A C atom (in C13H17HfO; bonded to 3 H and O) of the adsorbed product of the step O-H* + Hf(MeCp)2Me(OMe) → O-Hf(MeCp)2(OMe)* + CH4 on α-cristobalite SiO2(101) with 4.9 single silanols per nm² (coverage 0.61 per nm²) was studied in r²SCAN+rVV10 (remark: the product may have lower forms), where its C–H bond length equals 1.09 Å, its C–O bond length equals 1.42 Å and its height along the surface normal, measured from the adsorbate-free slab's topmost heavy atom equals 2.4 Å.

A C atom (in C3H5O2; bonded to 3 H and C) of reacted EtCOOH (split into C3H5O2 (on Al) and H (on O)) on clean (0001)-oriented α-Al2O3 surface (surface coverage 0.73 nm⁻²) was studied in r²SCAN+rVV10 (remark: other products may be lower), where its C–H bond length equals 1.09 Å, its internuclear distance of the carbon-carbon bond equals 1.52 Å and its height along the surface normal, measured from the adsorbate-free slab's topmost heavy atom equals 5.1 Å.